DD-RSH-CAM gives Hf-site Mo (Mo_Hf) in CdI2-type hafnium disulfide a charge-state transition level (+1/0) referenced to the VBM of 0.30 eV and a charge-state transition level (+1/0) under the CBM of 1.81 eV.

hybrid DFT (HSE06) predicts that Fe in an interstitial position (Fe_i) in 4H-silicon carbide (P63mc) has a charge-state transition level (−1/−2) referenced to the VBM of 2.90 eV and a charge-state transition level (−1/−2) under the CBM of 0.25 eV.

DFT (r2SCAN) predicts that Ge on Al's site next to Zr on Al's site in alpha-Al2O3 (R-3c) (remark: some electrons of Ge_Al–Zr_Al(-3) may be the host's own; some electrons of Ge_Al–Zr_Al(-4) may be the host's own; Ge_Al–Zr_Al(-4) may not be converged; the host may rearrange around Ge_Al–Zr_Al(-4)) has a charge-state transition level (−3/−4) referenced to the VBM of 7.26 eV.

DFT (r2SCAN) predicts that a small electron polaron in B2InO6Sc (R-3) has a trapping energy E_trap of 0.59 eV, a level position below the CBM of 2.07 eV, a strain energy of the distorted lattice of 1.48 eV and a hopping barrier of 0.42 eV.

hybrid DFT (HSE06) gives F on O's site in Sr3B6O11F2 (P21) (site 2a at 0.31 0.02 0.69) a charge-state transition level (+1/−1) referenced to the VBM of 5.11 eV and a charge-state transition level (+1/−1) under the CBM of 2.13 eV.

PBE0 predicts that Y-site Zn (Zn_Y) in cubic yttria (Ia-3) (remark: some electrons of Zn_Y(-3) may be the host's own) has a metastable charge-state transition level (−2/−3) referenced to the VBM of 5.53 eV.

hybrid DFT (HSE06) gives a Ti self-interstitial (Ti_i) in Ca2O8Ti3 (C2/m) a charge-state transition level (+4/+3) referenced to the VBM of 3.41 eV and a charge-state transition level (+4/+3) under the CBM of 1.00 eV.

r²SCAN+rVV10 with HSE06 band edges gives S-site N (N_S) in RbS2Y (R-3m) a zero-phonon line (ZPL) for electron capture at q = 0 of 2.33 eV, a lattice relaxation energy for electron capture by the 0 charge state of 0.81 eV, a mean energy of the phonons coupled to electron capture by a center of charge 0 of 28 meV, a lower bound on the Huang–Rhys factor S for electron capture in charge state 0 of 28.6, a classical barrier height E_b for radiationless electron capture at defect charge 0 of 0.71 eV and an emission peak energy for radiative electron capture in charge state 0 of 1.52 eV.

DFT (r2SCAN) predicts that a self-trapped hole polaron in O4SnTi (I41md) has a trapping energy E_trap of 0.21 eV, a level position above the VBM of 1.16 eV, a strain energy of the distorted lattice of 0.95 eV and a hopping barrier of 0.15 eV.

DFT (r2SCAN) predicts that D03 TaW3(111) (terminated by Ta over W and, on the other side, terminated by W over W and W) has a mean specific surface energy of 3.81 J m⁻² and a mean direction-averaged surface stress (tensile positive) of 2.7 N/m.

DFT (r2SCAN) gives the (010) face of Ga2S3 (gallium(III) sulfide) (Imm2) (terminated by GaS over S) a surface energy of 0.56 J m⁻².

r²SCAN with HSE06 band edges gives Li in an interstitial position (Li_i) in α-gallium(III) oxide (growth conditions most conducive to defect formation) an E_form (E_F at midgap) of 0.76 eV.

DFT (r2SCAN) gives the (001) surface of K2CrO4 (Pnma) (ending in K over 2 O) a vertical relaxation of surface potassium (negative towards the centre of the slab) of -0.17 angstrom.

hybrid DFT (HSE06) predicts that Be migration by the interstitial mechanism in YF3 (Pnma) (orthorhombic, charge +2) has a migration energy (E_m) parallel to [0 1 0] of 0.81 eV.

hybrid DFT (HSE06) gives interstitial Se in Mg2SiSe4 (Pnma) (remark: further charges may be stable) a charge-state transition level (+2/0) referenced to the VBM of 0.40 eV, a charge-state transition level (+2/0) under the CBM of 2.67 eV, a charge-state transition level (0/−2) referenced to the VBM of 2.47 eV and a charge-state transition level (0/−2) under the CBM of 0.60 eV.

DFT (r2SCAN) gives the (001) surface of Mg2Rh3Zn (Cmmm) (ending in 3 Rh over Mg2Zn) a work function φ of 4.32 eV.

DFT (r2SCAN) predicts that ErNiSi3(010) (Cmmm) (terminated by 2 Si over Ni) has a work function φ of 5.36 eV.

r²SCAN+rVV10 with HSE06 band edges gives Al-site Ni (Ni_Al) in AgAl3As2Te2 (P-4m2) (Wyck. 1d, x/a = 0, y/b = 0, z/c = 0.5) (remark: further charges may be stable) an unpaired-spin count for q = -1 of 2 and an unpaired-spin count for q = -2 of 1.

DFT (r2SCAN) predicts that Al on Ge's site next to N on Ge's site in diamond-cubic Ge (Fd-3m) has a charge-state transition level (0/−2) referenced to the VBM of 0.32 eV.

r²SCAN+rVV10 gives Bi5La3Mg(10-11) (P63/mcm) (terminated by Bi over La and, on the other side, terminated by LaBi over Bi) a mean specific surface energy of 0.82 J m⁻² and a mean direction-averaged surface stress (tensile positive) of 0.3 N/m.

DFT (r2SCAN) gives the (210) surface of SrCaTi2O6 (Pmc21) (ending in O over O and O) a vertical relaxation of surface oxygen (negative towards the centre of the slab) of 0.19 angstrom.

DFT (r2SCAN) predicts that diffusion of the As_Te-V_Te complex in ZnTe (zinc telluride) (F-43m) (zinc-blende, charge state -1) has a three-dimensional migration energy of 2.37 eV and a highest saddle-point energy for solute jumps of 2.34 eV.

r²SCAN+rVV10 gives the (210) surface of Bi(TeO3)I (P21/c) (ending in Bi over BiTeO2) a surface energy of 0.42 J m⁻².

hybrid DFT (HSE06) predicts that a chemically disordered alloy of ZnSi0.893Ge0.107As2 (I-42d) has a band gap from the valence band maximum to the conduction band edge near k = (0.07, 0, 1) of 1.84 eV and a gap from the valence-band maximum to the conduction-band edge at zone-boundary k = (0.5, 0.5, 0) of 1.90 eV.

DFT (r2SCAN) gives tetragonal magnesium fluoride(101) (terminated by F over Mg) a calculated forbidden gap width at the crystal surface of 7.12 eV.

DFT (r2SCAN) predicts that Ga3Pd2Y(0001) (P6/mmm) (terminated by half a layer of Ga over YPd2) has a work function φ of 4.26 eV.

DFT (r2SCAN) predicts that the (100) surface of Ag2W2O7 (P-1) (ending in O over O and O, from the bulk band edges) has an ionization potential of 6.57 eV.

r²SCAN+rVV10 predicts that CH5B9Br5Cs(100) (P4/nmm) (terminated by H over 2 Br and B, from the bulk band edges) has a conduction band minimum below the vacuum level of 3.09 eV.

DFT (r2SCAN) gives the (201) surface of V4C3 (Cmmm) (ending in V4C3 over V4C3) a work function φ of 4.25 eV.

r²SCAN with HSE06 band edges gives O-site N (N_O) in O9P2Te2 (Cc) (Wyckoff position 4a (0.48, 0.11, 0.39)) an unpaired-spin count for q = +3 of 0.00, an unpaired-spin count for q = +1 of 0.00, an unpaired-spin count for q = 0 of 1 and an unpaired-spin count for q = -1 of 0.00.

r²SCAN+rVV10 with HSE06 band edges gives Dy on Cd's site in Cd3BeTe4 (I-42m) (site 2a at 0 0 0) (remark: further charges may be stable; 4f levels left out) a charge-state transition level (+1/−1) referenced to the VBM of 1.97 eV and a charge-state transition level (+1/−1) under the CBM of 0.09 eV.

DFT (r2SCAN) predicts that Co2NZr8(201) (C2/m) (terminated by 2 Zr over Zr) has a work function φ of 4.04 eV.